DFT results

r2SCAN gives a pair of substitutional aluminum (replacing iridium) and interstitial hydrogen atoms in cubic Ir (space group Fm-3m, cubic) (supercell with 108 lattice sites) a d(Al–H) in the lowest-energy structure found of 3.31 Å. r2SCAN+rVV10 predicts that the reaction Y* + 3 HCl(g) + 2 CO(g) → Y vacancy holding 3 H + YCl3(CO)2(g) at a top Y atom (originally bonded to 5 O) on bare bixbyite Y2O3(111) (1.94 nm² cell) (remark: not checked against measurements) has an overall energy of reaction per atom etched of -1.43 eV. ωB97M(2)//PBE0-D3(BJ) predicts that the gas-phase reaction AlH3(NH2Me) → AlH3 + MeNH2 (remark: this method missed its lab check) has a reaction enthalpy for bond cleavage at 298 K of 127.8 kJ mol⁻¹. rev-vdW-DF2 gives loss of one Br atom from adsorbed SiHBr to the surface, forming SiH* and Br*, on Si-terminated NbSi2(10-12) (remark: this method missed its lab check; an earlier saddle may be higher) an intrinsic activation energy of the surface step, from the adsorbed reactant of 0.42 eV. transition-state theory on ωB97M-V//r2SCAN+rVV10 predicts that the reaction [C2H3O2]* + Mo(CO)6 → [C2H3O2]Mo(CO)5* + CO at a full inhibitor layer of acetic acid (bound by AcOH + OH* → C2H3O2* + H2O; 5.4 per nm²), less one molecule per cell, on amorphous Al2O3 with 7.2 OH per nm² (1.11 nm² cell, gas at 10 Pa) (remark: not checked against measurements; one patch of a glass that a learned potential made; the reference layer relaxed to a lower form; the slab has a lower form; with estimated vibrations) has an activation energy for reaction out of the adsorbed state from the Arrhenius equation at 250 °C of 1.30 eV, a log10(k/s⁻¹) from the adsorbed state at 250 °C of -0.3, a decadic logarithm of the reverse reaction rate constant, k in s⁻¹, at 250 °C of 7.5 and a log10 of the reactive sticking coefficient at 250 °C of -10.2. PBEsol predicts that wurtzite GaN co-doped with Mg (33.3% of cation sites) and Nb (16.7% of cation sites) (unstressed single-domain crystal, disorder represented by a single Ga24Mg16Nb8N48 quasirandom cell) (remark: not checked against measurements) has an elastic constant C11 of 243 GPa, an elastic constant C12 of 115 GPa, an elastic constant C13 of 96 GPa, an elastic constant C33 of 186 GPa and an elastic constant C44 of 67 GPa. detailed balance with unit sticking on RPBE//rev-vdW-DF2 gives CH3CCH adsorbed on Sc/Si-terminated ScSi(010) (axes c < a < b) (remark: the same calculation in rev-vdW-DF2 missed its lab check on binding energies) a log10 k_des (s⁻¹) at 200 °C of 7.9, a log10 k_des (s⁻¹) at 300 °C of 9.5 and a log10 k_des (s⁻¹) at 400 °C of 10.7. LAK on r2SCAN geometries predicts that an In atom (bonded to 6 O at 2.08 to 2.24 Å) in amorphous phase of In-Ga-Zn-O with 5:1:6 cation stoichiometry (defect-free, melt-quenched sample 3) (remark: such values missed their lab check, which had only other elements; a learned potential made the glass) has a quadrupole coupling constant C_Q of ¹¹⁵In of -86 MHz.